At the DFT (PBEsol) level, wz-GaN:Zn,Zr with 8.33% Zn and 8.33% Zr as percentages of all cation sites (zero stress, one Ga40Zn4Zr4N48 special quasirandom structure (SQS), single-domain) (remark: the same calculation in r2SCAN+rVV10 missed its lab check) shows a piezoelectric strain coefficient d33 of 5.3 pm/V, a piezoelectric strain coefficient d31 of -2.4 pm/V, a piezoelectric strain coefficient d15 of -3.7 pm/V and an effective piezoelectric coefficient d33,f of a clamped film along c of 3.77 pm/V.